DFT-LDA predicts that GeO8Si3 in P2/m, no. 10 ((001)-plane biaxial strain: +1%) has an effective mass of electrons of 0.43 m0.